First-principles data

Crystal	Space group	Method	Result
Au6GaAl2	No. 15	DFT-r2SCAN	d_NN(Au–Al) 2.62 Å; d_NN(Au–Ga) 2.63 Å
Zr3BTe	Cmcm	DFT-r2SCAN	d_NN(Zr–B) 2.38 Å; d_NN(Zr–Te) 2.95 Å
LaCuAgZn3	No. 187	DFT-r2SCAN	Zn–Zn nearest-neighbor distance 2.60 Å; d_NN(Cu–Zn) 2.63 Å; d_NN(Ag–Zn) 2.69 Å; d_NN(La–Cu) 3.10 Å
Ti4CuC2S	No. 187	DFT-r2SCAN	d_NN(Ti–C) 2.13 Å; d_NN(Ti–S) 2.48 Å; d_NN(Ti–Cu) 2.71 Å
Pd3Pt2Au2	No. 2	DFT-r2SCAN	Pt–Pt nearest-neighbor distance 2.76 Å; d_NN(Pd–Au) 2.78 Å; Pd–Pd nearest-neighbor distance 2.78 Å
C12H34N2Nd2O26P4	No. 2	r2SCAN+rVV10	d_NN(H–O) 0.97 Å; d_NN(N–H) 1.05 Å; d_NN(H–C) 1.09 Å; d_NN(C–O) 1.24 Å; d_NN(P–O) 1.50 Å; d_NN(Nd–O) 2.37 Å
Au2AlSn	No. 166	DFT-r2SCAN	d_NN(Au–Al) 2.63 Å; d_NN(Au–Sn) 2.99 Å
Mg3Ir3CuGa2	No. 189	DFT-r2SCAN	d_NN(Mg–Cu) 2.49 Å; d_NN(Mg–Ga) 2.61 Å; d_NN(Ir–Ga) 2.68 Å
Ca3SeO6	No. 14	DFT-r2SCAN	d_NN(Se–O) 1.80 Å; d_NN(Ca–O) 2.25 Å
Fr5CuBi2	No. 166	r2SCAN+rVV10	d_NN(Cu–Bi) 2.56 Å; d_NN(Fr–Cu) 3.89 Å; d_NN(Fr–Bi) 3.93 Å; Fr–Fr nearest-neighbor distance 4.10 Å
Y2Cu5Al5	No. 47	DFT-r2SCAN	Cu–Cu nearest-neighbor distance 2.50 Å; d_NN(Cu–Al) 2.52 Å; d_NN(Y–Cu) 2.99 Å
ScRh3Si2	No. 74	DFT-r2SCAN	d_NN(Rh–Si) 2.38 Å; d_NN(Sc–Rh) 2.94 Å